Simulation summary

BaGaSnH [P3m1] by DFT-r2SCAN -> ν of the strongest IR band 754 cm⁻¹, intensity of the strongest IR band 4523 km/mol, total IR intensity 7955 km/mol, maximum polar-mode LO frequency ω<sub>LO</sub> 1292 cm⁻¹
NdZnAsO [#129], at a temperature of 600 K by DFT-r2SCAN -> cutoff frequency for 50% of the phonon heat transport in 100 nm grains 76 cm⁻¹, cutoff frequency for 90% of the phonon heat transport in 100 nm grains 404 cm⁻¹
ordered Mg<sub>0.5</sub>Zn<sub>0.5</sub>Se [#156] by DFT-r2SCAN (remark: signs depend on the cell's orientation) -> second-order non-linear optical coefficient d22 -8.35 pm/V, second-order non-linear optical coefficient d33 -7.10 pm/V, second-order non-linear optical coefficient d31 4.36 pm/V
Ca<sub>2</sub>Zr<sub>7</sub>O<sub>16</sub> [#148], free holes by r2SCAN + SOC -> maximum S²σ/τ at room temperature 6.6 ×10¹⁰ W/(m K² s), maximum S²σ/τ at 600 K 12 ×10¹⁰ W/(m K² s), maximum S²σ/τ at 900 K 15 ×10¹⁰ W/(m K² s)
Al<sub>2</sub>GeSe [#122] by DFT-r2SCAN -> maximum Pockels coefficient r<sub>max</sub> 2.48 pm/V, maximum electro-optic figure of merit n³r 69.3 pm/V, maximum n³r/ε with ε along the applied field 5.67 pm/V
Na5NpO6 [C2/m], holes by r2SCAN + SOC (remark: The undoped crystal's own electrons and holes change the coefficient by 10 μV/K or more up to 10¹⁹ per cm³ at 900 K, and the second set's often at heavier doping and lower temperature too. Those values hang on the gap, and on giving electrons and holes the same relaxation time. r2SCAN usually makes a gap too narrow. HSE06 gives these bands a gap of 2.94 eV; The holes are so heavy that they may hop rather than move in bands, which the calculation assumes) -> Seebeck coefficient S at T = 900 K and doping concentration 1e+18 cm⁻³ 737 uV/K, Seebeck coefficient S at T = 900 K and doping concentration 1e+19 cm⁻³ 660 uV/K, Seebeck coefficient S at T = 900 K and doping concentration 1e+20 cm⁻³ 473 uV/K, Seebeck coefficient S at T = 900 K and doping concentration 1e+21 cm⁻³ 273 uV/K
Cu<sub>2</sub>InAlSe<sub>2</sub>S<sub>2</sub> [#1], free holes by r2SCAN + SOC (remark: The undoped crystal's own electrons and holes change the coefficient by 10 μV/K or more up to 10¹⁸ per cm³ at 900 K, and the second set's often at heavier doping and lower temperature too. Those values hang on the gap, and on giving electrons and holes the same relaxation time. r2SCAN usually makes a gap too narrow. HSE06 gives these bands a gap of 1.71 eV) -> Seebeck coefficient S at T = 900 K and doping concentration 1e+18 cm⁻³ 422 uV/K, Seebeck coefficient S at T = 900 K and doping concentration 1e+19 cm⁻³ 567 uV/K, Seebeck coefficient S at T = 900 K and doping concentration 1e+20 cm⁻³ 376 uV/K, Seebeck coefficient S at T = 900 K and doping concentration 1e+21 cm⁻³ 195 uV/K
AgCd<sub>2</sub>GaS<sub>4</sub> [#31], at a temperature of 300 K by DFT-r2SCAN -> lattice thermal conductivity κ<sub>L</sub> 1.8 W/mK, lattice thermal conductivity κ<sub>pure</sub> of isotopically pure material 1.9 W/mK, polycrystalline lattice thermal conductivity (100 nm grain size) 1.1 W/mK, lattice thermal diffusivity 1.1 mm²/s, C<sub>V</sub>/V 1.62 MJ/(m³ K), anharmonic linewidth/frequency (heat-capacity-weighted, %) 2.2
BiCu<sub>2</sub>AlSe<sub>4</sub> [#121], n-type carriers by r2SCAN + SOC (remark: The undoped crystal's own electrons and holes change the coefficient by 10 μV/K or more up to 10¹⁹ per cm³ at 300 K, up to 10²⁰ at 600 K and up to 10²⁰ at 900 K, and the second set's often at heavier doping and lower temperature too. Those values, of which some even have their sign reversed, hang on the gap, and on giving electrons and holes the same relaxation time. r2SCAN usually makes a gap too narrow. HSE06 gives these bands a gap of 0.38 eV) -> peak relaxation-time-normalized power factor at 600 K with S at least 100 μV K⁻¹ in absolute value 12 ×10¹⁰ W/(m K² s)
Ba<sub>2</sub>ZnOsO<sub>6</sub> [#225] by DFT-PBEsol -> spin-resolved plasma frequency (majority channel) 1.6 eV, Fermi-level DOS of majority-spin electrons 0.48 per eV per atom, EPC constant λ (majority spin) 0.55, transport EPC parameter in the majority spin channel 0.58, ω<sub>p</sub> for minority-spin electrons 0.10 eV, minority-spin density of states at the Fermi level 0.005 per eV per atom
brownmillerite Ca<sub>2</sub>Al<sub>2</sub>O<sub>5</sub>, free holes by r2SCAN + SOC -> Seebeck coefficient S at T = 900 K and doping concentration 1e+18 cm⁻³ 701 uV/K, Seebeck coefficient S at T = 900 K and doping concentration 1e+19 cm⁻³ 502 uV/K, Seebeck coefficient S at T = 900 K and doping concentration 1e+20 cm⁻³ 305 uV/K, Seebeck coefficient S at T = 900 K and doping concentration 1e+21 cm⁻³ 121 uV/K
Sn<sub>3</sub>PS<sub>4</sub>F<sub>3</sub> [#146] by DFT-r2SCAN -> maximum longitudinal piezoelectric modulus e 0.66 C m⁻², absolute hydrostatic piezoelectric constant d<sub>h</sub> 14.4 pC/N, maximum longitudinal piezoelectric voltage coefficient g<sub>33</sub>* 329 mV m/N, highest thickness coupling coefficient k_t² 17.3 %, maximum TSM electromechanical coupling k² 21.4 %, largest effective transverse piezoelectric coefficient of a clamped film 0.54 C m⁻²
K2P2S6 [Immm] by r2SCAN+rVV10 and r2SCAN -> conduction-band Fröhlich electron–phonon coupling constant 2.71, binding energy of the electron polaron 57 meV, polaron mass for electrons 1.3 m_0, hole polaron coupling constant (Froehlich alpha) 3.40, hole-polaron binding energy E<sub>b</sub> 72 meV, mean longitudinal optical phonon energy 21 meV
MnPO<sub>4</sub> [#62] by r2SCAN+U -> specific heat c<sub>v</sub> at 298 K 0.646 kJ/(kg K)
AgIn<sub>2</sub>SbTe<sub>2</sub> [#36] by r2SCAN + SOC (remark: The undoped crystal's own electrons and holes change the coefficient by 10 μV/K or more up to 10¹⁸ per cm³ at 300 K, up to 10¹⁹ at 600 K and up to 10²⁰ at 900 K, and the second set's often at heavier doping and lower temperature too. Those values, of which some even have their sign reversed, hang on the gap, and on giving electrons and holes the same relaxation time. r2SCAN usually makes a gap too narrow. HSE06 gives these bands a gap of 0.35 eV) -> undoped conductivity σ along lattice vector a divided by scattering time τ at room temperature 0.017 ×10¹⁸ per Ω m s, undoped conductivity σ along lattice vector a divided by scattering time τ at 600 K 0.26 ×10¹⁸ per Ω m s, undoped conductivity σ along lattice vector a divided by scattering time τ at 900 K 0.73 ×10¹⁸ per Ω m s, undoped conductivity σ along lattice vector b divided by scattering time τ at room temperature 0.034 ×10¹⁸ per Ω m s, undoped conductivity σ along lattice vector b divided by scattering time τ at 600 K 0.49 ×10¹⁸ per Ω m s, undoped conductivity σ along lattice vector b divided by scattering time τ at 900 K 1.4 ×10¹⁸ per Ω m s
ordered Cs<sub>0.5</sub>Li<sub>0.5</sub>Cl [#15], at a temperature of 300 K by r2SCAN+rVV10 -> lattice contribution to the thermal conductivity parallel to a 0.51 W/mK, lattice thermal conductivity along [010] 0.42 W/mK, lattice thermal conductivity along [001] 0.62 W/mK